First-principles data

With r2SCAN+rVV10, we obtain for the zirconium tin oxide ZrSn2O4 in C2/m, monoclinic a volume per atom of 16.4 Å³/atom.

With r2SCAN, we obtain for the scandium magnesium silicide ScMg2Si2 in P21/c, monoclinic a volume per atom of 19.8 Å³/atom.